Calculated properties

At the rVV10 level, Au4H4SeS3 in Cm shows a reciprocal of the direction-averaged inverse hole effective mass of 0.389 mₑ, a VRH shear modulus G of 5.25 GPa, a Young's modulus (Voigt–Reuss–Hill average) of 14.64 GPa, a highest Γ-point phonon frequency of the simulation cell of 2417 cm^-1 and a polycrystalline Poisson's ratio ν (Hill average) of 0.394. At the mBEEF level, orthorhombic MgPbS3Sn in Imm2, #44 shows a reciprocal of the direction-averaged inverse hole effective mass of 0.319 mₑ. According to r2SCAN, GaSb2BP4 in Pm has a reciprocal of the direction-averaged inverse hole effective mass of 0.559 mₑ. According to r2SCAN+D3(BJ), monoclinic Au2Ga2SSe3 in Pm, #6 has a reciprocal of the direction-averaged inverse hole effective mass of 0.463 mₑ. At the TASK level, YAgOTe in R-3m shows a reciprocal of the direction-averaged inverse hole effective mass of 0.497 mₑ. At the TASK level, tetragonal F2K5RbTe2 in I4/mmm, #139 shows a reciprocal of the direction-averaged inverse hole effective mass of 1.011 mₑ. At the r2SCAN+D3(BJ)-ATM level, tetragonal Na2S4SiZn in I-4, #82 (remark: doubtful) shows a reciprocal of the direction-averaged inverse hole effective mass of 1.774 mₑ. According to rVV10, SrOCl in C2/m (remark: doubtful) has a reciprocal of the direction-averaged inverse hole effective mass of 5.199 mₑ. At the LDA level, CaSnBr4 in C2/m shows a reciprocal of the direction-averaged inverse hole effective mass of 0.713 mₑ, a VRH shear modulus G of 10.32 GPa, a Young's modulus (Voigt–Reuss–Hill average) of 26.64 GPa and a polycrystalline Poisson's ratio ν (Hill average) of 0.291. At the r2SCAN level, monoclinic CdMg2Se4Zn in Cm, #8 shows a reciprocal of the direction-averaged inverse hole effective mass of 0.462 mₑ, a highest Γ-point phonon frequency of the simulation cell of 297.6 cm^-1 and a MgCdSe2–MgZnSe2 mixing energy (Cm endmembers as reference) of 6.420 meV atom⁻¹. According to r2SCAN, tetragonal ordered AlAs0.5Sb0.5 in I-42d, #122 has a reciprocal of the direction-averaged inverse hole effective mass of 0.274 mₑ. At the LDA level, CdPb2SSe2 in Cmc21 (remark: doubtful) shows a reciprocal of the direction-averaged inverse hole effective mass of 0.336 mₑ. At the rVV10 level, rhombohedral Bi2PbS4 in R-3m, #166 shows a reciprocal of the direction-averaged inverse hole effective mass of 0.418 mₑ, a VRH shear modulus G of 23.85 GPa, a Young's modulus (Voigt–Reuss–Hill average) of 60.04 GPa, a C11 of 90.89 GPa and a C12 of 27.47 GPa. According to TASK, cubic LiNiScSi in F-43m, #216 has a reciprocal of the direction-averaged inverse hole effective mass of 0.380 mₑ. According to r2SCAN+D3(BJ), monoclinic Ga2In2Se3Te3 in Cm, #8 has a reciprocal of the direction-averaged inverse hole effective mass of 0.448 mₑ, a highest Γ-point phonon frequency of the simulation cell of 252.6 cm^-1 and an InGaSe3–InGaTe3 mixing energy (Cmc21 endmembers as reference) of 28.77 meV atom⁻¹. According to r2SCAN, RuBiSe in P21/c has a reciprocal of the direction-averaged inverse hole effective mass of 0.584 mₑ. According to r2SCAN+SOC, monoclinic HgI4SnTl2 in C2/m, #12 (remark: doubtful) has a reciprocal of the direction-averaged inverse hole effective mass of 0.560 mₑ. According to AM05, Fr2Cs3HBr4 in Cm (remark: doubtful) has a reciprocal of the direction-averaged inverse hole effective mass of 2.656 mₑ. At the LDA level, orthorhombic ordered AlAs0.75Sb0.25 in Pmm2, #25 (remark: doubtful) shows a reciprocal of the direction-averaged inverse hole effective mass of 0.360 mₑ. At the vdW-DF level, rhombohedral InSbSe3 in R3c, #161 shows a reciprocal of the direction-averaged inverse hole effective mass of 0.819 mₑ, a C11 of 44.10 GPa, a C12 of 30.70 GPa, a C13 of 14.82 GPa and a C33 of 35.12 GPa. At the r2SCAN level, trigonal Hg2MgTe8Zn5 in P3m1, #156 shows a reciprocal of the direction-averaged inverse hole effective mass of 0.228 mₑ. According to GAM, NaSr2InBr6 in R3 has a reciprocal of the direction-averaged inverse hole effective mass of 4.524 mₑ. At the AK13 level, In3Ga2Sb5 in I-4m2 (remark: doubtful: the gap is so narrow that the bands may be inverted) shows a reciprocal of the direction-averaged inverse hole effective mass of 0.054 mₑ. At the PBEsol level, MgHe2TiF6 in Fm-3m (remark: doubtful) shows a reciprocal of the direction-averaged inverse hole effective mass of 3.069 mₑ. At the SCAN+rVV10 level, monoclinic Br3ClKPdTl in Pm, #6 (remark: doubtful) shows a reciprocal of the direction-averaged inverse hole effective mass of 1.961 mₑ. According to r2SCAN, monoclinic Br4I2IrLiRb2 in C2/m, #12 (remark: doubtful) has a reciprocal of the direction-averaged inverse hole effective mass of 2.179 mₑ. At the r2SCAN level, monoclinic Al2As5B2In in Cm, #8 shows a reciprocal of the direction-averaged inverse hole effective mass of 0.319 mₑ, a highest Γ-point phonon frequency of the simulation cell of 597.6 cm^-1 and an Al3B2As5–In3B2As5 mixing energy (Imm2 endmembers as reference) of 6.828 meV atom⁻¹. At the PBEsol level, hexagonal AgAuK6O2 in P-6m2, #187 (remark: doubtful) shows a reciprocal of the direction-averaged inverse hole effective mass of 3.370 mₑ. At the PBEsol level, rhombohedral BaPbSe2 in R-3m, #166 shows a reciprocal of the direction-averaged inverse hole effective mass of 0.343 mₑ, a VRH shear modulus G of 23.94 GPa, a Young's modulus (Voigt–Reuss–Hill average) of 61.31 GPa, a C11 of 75.82 GPa and a C12 of 24.49 GPa. According to mTASK, tetragonal LuO4Ta in I4_1/a, #88 has a reciprocal of the direction-averaged inverse hole effective mass of 2.138 mₑ. At the LDA level, triclinic AlGaIn2S4 in P1, #1 shows a reciprocal of the direction-averaged inverse hole effective mass of 0.433 mₑ. According to r2SCAN+D3(BJ), In2Ga2SSe3 in Pm has a reciprocal of the direction-averaged inverse hole effective mass of 0.315 mₑ.